Computed values

Calculations on the surface reaction CH3CCHCCH3(a) → CH3CCHCCH2(a) + H(a) on the Al termination of θ-CuAl2(001) in the presence of preadsorbed O (10.9 atoms per nm²) (1.46 nm² cell) with harmonic transition-state theory on optB88-vdW//rev-vdW-DF2 (remark: the same calculation in rev-vdW-DF2 missed its lab check on clean surfaces' barriers; the surface itself rearranges; the layer has a lower arrangement that the search missed; the barrier may be too high, as the path starts above the reactants' lowest state; the layer rearranges into a higher form than its reference, and a lower one may exist; may include a further rebuilding of the surface) yield a log10 k_fwd (s⁻¹) at 200 °C of -5.3, a log10 k_fwd (s⁻¹) at 300 °C of -2.2 and a log10 k_fwd (s⁻¹) at 400 °C of 0.0.

With harmonic transition-state theory on rev-vdW-DF2, we obtain for the reaction Ir(CH2CHCH2)(CO)3* → Ir(CO)3* + CH2CHCH2* on Ir(211) (remark: this method missed its lab check on barriers; it probably has a faster way to split) a log10 k_fwd (s⁻¹) at 200 °C of 10.8, a log10 k_fwd (s⁻¹) at 300 °C of 11.2, a log10 k_fwd (s⁻¹) at 400 °C of 11.5, a log10 of the site-normalized backward rate constant in s⁻¹ at unit coverages, 300 °C of -11.6 and a log10 γ at 300 °C, γ = reaction probability per gas-surface collision of 0.0.

With harmonic transition-state theory on RPBE//rev-vdW-DF2, we obtain for the elementary step Al(CH3)2Cl* + TiBr4* → Al(CH3)2BrCl* + TiBr3* on the Al-terminated (110) surface of γ-TiAl (remark: may include the slab's own magnetism; the program warned about an electronic state; close to its periodic image, so may depend on the cell's size; only an estimate, as no saddle converged; further bonds break past the saddle) a log10 of the forward rate constant in site⁻¹ s⁻¹ at 200 °C and unit coverages of -1.1, a log10 of the forward rate constant in site⁻¹ s⁻¹ at 300 °C and unit coverages of 1.1, a log10 of the forward rate constant in site⁻¹ s⁻¹ at 400 °C and unit coverages of 2.7 and a log10 of the site-normalized backward rate constant in s⁻¹ at unit coverages, 300 °C of -0.4.

Calculations on the reaction CH3CC* + O* → CH2CC* + OH* on Ru(0001) with harmonic transition-state theory on r²SCAN+rVV10//rev-vdW-DF2 (remark: the same calculation in rev-vdW-DF2 missed its lab check on barriers) yield a log10 of the forward rate constant in site⁻¹ s⁻¹ at 200 °C and unit coverages of -3.6, a log10 of the forward rate constant in site⁻¹ s⁻¹ at 300 °C and unit coverages of -0.8, a log10 of the forward rate constant in site⁻¹ s⁻¹ at 400 °C and unit coverages of 1.1 and a log10 of the site-normalized backward rate constant in s⁻¹ at unit coverages, 300 °C of 6.4.

Calculations on the reaction cyclo[CH2CH2CH2CH2CH2CH2]* → cyclo[CH2CH2CH2CH2CH2CH]* + H* on Mo(111) with harmonic transition-state theory on rev-vdW-DF2 (remark: this method missed its lab check on barriers) yield a log10 k_fwd (s⁻¹) at 200 °C of 8.1, a log10 k_fwd (s⁻¹) at 300 °C of 8.9, a log10 k_fwd (s⁻¹) at 400 °C of 9.4, a log10 of the site-normalized backward rate constant in s⁻¹ at unit coverages, 300 °C of 5.9 and a log10 γ at 300 °C, γ = reaction probability per gas-surface collision of -1.3.

With harmonic transition-state theory on rev-vdW-DF2, we obtain for surface decomposition of AlHCl* to AlCl* + H* on the Al termination of Al3Ta(110) (remark: this method missed its lab check on barriers) a log10 k_fwd (s⁻¹) at 200 °C of 6.7, a log10 k_fwd (s⁻¹) at 300 °C of 7.9 and a log10 k_fwd (s⁻¹) at 400 °C of 8.7.

With harmonic transition-state theory on optB88-vdW//rev-vdW-DF2, we obtain for the reaction SiBr* + H* → HBr* + Si* on Si/Ti-terminated C54-TiSi2(131) (axes a < b < c) (remark: the same calculation in rev-vdW-DF2 missed its lab check on barriers; a lower minimum lies just before the saddle; the saddle is mainly another motion than the bond's breaking) a log10 of the forward rate constant in site⁻¹ s⁻¹ at 200 °C and unit coverages of 5.0, a log10 of the forward rate constant in site⁻¹ s⁻¹ at 300 °C and unit coverages of 6.7 and a log10 of the forward rate constant in site⁻¹ s⁻¹ at 400 °C and unit coverages of 7.8.

Calculations on SiH3SiH2* → SiH3* + SiH2* on Si-terminated IrSi(011) (lattice parameters b < a < c) with harmonic transition-state theory on rev-vdW-DF2 (remark: this method missed its lab check on barriers; an adsorbate has partly split; further bonds break past the saddle) yield a log10 k_fwd (s⁻¹) at 200 °C of 5.8, a log10 k_fwd (s⁻¹) at 300 °C of 7.1 and a log10 k_fwd (s⁻¹) at 400 °C of 7.9.

With harmonic transition-state theory on rev-vdW-DF2, we obtain for the reaction Ni(CH3CH(CH3)NC(CH2)NCH(CH3)CH3)(iPr-amd)* → Ni(iPr-amd)* + CH3CH(CH3)NC(CH2)NCH(CH3)CH3* on Ni/Si-terminated NiSi(111) (iPr-amd: N,N'-diisopropylacetamidinate) (remark: this method missed its lab check on barriers; the barrier may be far too high, as the path may not begin at the reactant's lowest pose) a log10 k_fwd (s⁻¹) at 200 °C of 6.8, a log10 k_fwd (s⁻¹) at 300 °C of 8.0, a log10 k_fwd (s⁻¹) at 400 °C of 8.9 and a log10 of the site-normalized backward rate constant in s⁻¹ at unit coverages, 300 °C of -6.1.

With harmonic transition-state theory on optB88-vdW//rev-vdW-DF2, we obtain for the reaction CH2NH* → CHNH* + H* on Si-terminated ZrSi2(021) (axes c < a < b) (remark: the same calculation in rev-vdW-DF2 missed its lab check on barriers) a log10 k_fwd (s⁻¹) at 200 °C of 4.4, a log10 k_fwd (s⁻¹) at 300 °C of 6.0, a log10 k_fwd (s⁻¹) at 400 °C of 7.1, a log10 of the site-normalized backward rate constant in s⁻¹ at unit coverages, 300 °C of 3.7 and a log10 γ at 300 °C, γ = reaction probability per gas-surface collision of 0.0.

With harmonic transition-state theory on r²SCAN+rVV10//rev-vdW-DF2, we obtain for the reaction NH3* + O* → NH2* + OH* on Rh(111) (remark: the same calculation in rev-vdW-DF2 missed its lab check on barriers; a lower minimum lies just before the saddle; the slab's lower magnetic state isn't used) a log10 of the forward rate constant in site⁻¹ s⁻¹ at 200 °C and unit coverages of 2.1, a log10 of the forward rate constant in site⁻¹ s⁻¹ at 300 °C and unit coverages of 3.9 and a log10 of the forward rate constant in site⁻¹ s⁻¹ at 400 °C and unit coverages of 5.2.

Calculations on the surface reaction SiH2Cl(a) → SiHCl(a) + H(a) on the Si termination of TiSi(210) (unit cell axes b < c < a) with harmonic transition-state theory on RPBE//rev-vdW-DF2 yield a log10 k_fwd (s⁻¹) at 200 °C of 10.3, a log10 k_fwd (s⁻¹) at 300 °C of 10.9, a log10 k_fwd (s⁻¹) at 400 °C of 11.2 and a log10 of the site-normalized backward rate constant in s⁻¹ at unit coverages, 300 °C of 11.7.